Compound & Symmetry & Theory & Result \\
\hline
monoclinic Na₃PdCr₂Se₆ & C2/m, #12 & r²SCAN & electron band mass 1.10 m_0 \\
tetragonal HfTiNi₄Al₂ & P4/mmm, #123 & r²SCAN & mean Bader atomic volume of hafnium 12.8 Å^3; mean Bader atomic volume of titanium 9.4 Å^3; mean Bader atomic volume of nickel 16.7 Å^3; mean Bader atomic volume of aluminum 8.1 Å^3 \\
hexagonal Ba₃Zn₂Al₄ & P6̄m2, #187 & r²SCAN & average partial charge on barium by Bader partitioning 1.20 e; average partial charge on zinc by Bader partitioning -0.82 e; average partial charge on aluminum by Bader partitioning -0.49 e \\
Pd3Te2Se6 & R-3 & r²SCAN & ρλ figure of merit along the worst transport axis 27.3 ×10⁻¹⁶ Ω m² \\
orthorhombic Nb₄As₃ & Cmcm, #63 & r²SCAN & average partial charge on niobium by Bader partitioning 0.98 e; average partial charge on arsenic by Bader partitioning -1.31 e \\
monoclinic Cr₂F₅ (dichromium pentafluoride) & C2/c, #15 & HSE & calculated min. direct gap 2.63 eV \\
orthorhombic Na₂TlBr₅ & Cmcm, #63 & HSE & calculated energy band gap 1.6 eV \\
monoclinic Tl₂Cu₂UTe₄ & C2/m, #12 & r²SCAN+rVV10 & volume per atom 29 Å³/atom \\
Ba3Al3P5 & R-3c & r²SCAN+rVV10 shifted to the HSE06 gap & calculated absorption onset relative to the band gap 0.14 eV; optical absorption edge at 10 μm⁻¹ (direct transitions only) 2.67 eV; linear absorption coefficient (direct transitions, 589 nm) 0.00 per μm; ideal solar cell efficiency for a 0.5 μm thick absorber with direct absorption only 16.2 % \\
monoclinic Li₂Sn(OH)₆ (lithium hexahydroxostannate) & P2₁/c, #14 & r²SCAN & H 1s electron count per atom (filled states) 0.3; hydrogen 1s band centre (filled states only, valence band top at zero) -4.99 eV \\
hexagonal Sc₃FeGa₃Sn₂ & P6̄2m, #189 & r²SCAN & bulk modulus K 80 GPa \\
orthorhombic Y₂Ni₄Sn₃ & Cmce, #64 & r²SCAN & Drude plasma frequency 2.95 eV; Fermi velocity vF (rms) 3.53 ×10⁵ m/s; electrical resistivity times electron MFP 21.5 ×10⁻¹⁶ Ω m²; lowest Drude plasma frequency 2.81 eV; Drude plasma energy (maximum over directions) 3.11 eV; best-axis ρλ 20.1 ×10⁻¹⁶ Ω m² \\